DFT results

1. CsCaICl2 (P4/mmm): r2SCAN+rVV10 shifted to the HSE06 gap refractive index at long wavelengths 1.73, electronic permittivity 2.98, refractive index at 589 nm 1.76, birefringence at long wavelengths 0.022, birefringence at 589 nm 0.026, Abbe number 36
2. Sr6MnN5 (P6_3/mcm, hexagonal): r2SCAN shifted to the HSE06 gap refractive index at long wavelengths 2.39, electronic permittivity 5.71, refractive index at 589 nm 2.85, birefringence at long wavelengths 0.091, birefringence at 589 nm 0.541, onset of direct absorption at 1 per μm 1.94 eV
3. Cs5AgPoO2 (P4/mmm, tetragonal): r2SCAN+rVV10 shifted to the HSE06 gap refractive index at long wavelengths 1.93, electronic permittivity 3.74, refractive index at 589 nm 2.04, birefringence at long wavelengths 0.075, birefringence at 589 nm 0.110, onset of direct absorption at 1 per μm 2.82 eV
4. Na4Y3AsS8 (R-3m, rhombohedral): r2SCAN shifted to the HSE06 gap refractive index at long wavelengths 2.47, electronic permittivity 6.11, refractive index at 589 nm 2.69, birefringence at long wavelengths 0.202, birefringence at 589 nm 0.301, Abbe number 7.6
5. Ba2MgBiAs (Cmc2_1, orthorhombic): r2SCAN shifted to the HSE06 gap+SOC refractive index at long wavelengths 3.17, electronic permittivity 10.1, refractive index at 589 nm 3.70, birefringence at long wavelengths 0.087, birefringence at 589 nm 0.278, onset of direct absorption at 1 per μm 0.73 eV
6. Rb2Ga2O(OH)6 (Aea2): r2SCAN shifted to the HSE06 gap refractive index at long wavelengths 1.56, electronic permittivity 2.42, refractive index at 589 nm 1.57, birefringence at long wavelengths 0.010, birefringence at 589 nm 0.010, Abbe number 59
7. Rb2BiPuS4 (P2/m, monoclinic): r2SCAN+rVV10 shifted to the HSE06 gap refractive index at long wavelengths 2.31, electronic permittivity 5.33, refractive index at 589 nm 2.42, birefringence at long wavelengths 0.193, birefringence at 589 nm 0.246, onset of direct absorption at 1 per μm 2.82 eV
8. Cm(OH)2F (P2_1/m, monoclinic): r2SCAN shifted to the HSE06 gap refractive index at long wavelengths 1.74, electronic permittivity 3.02, refractive index at 589 nm 1.76, birefringence at long wavelengths 0.010, birefringence at 589 nm 0.012, Abbe number 63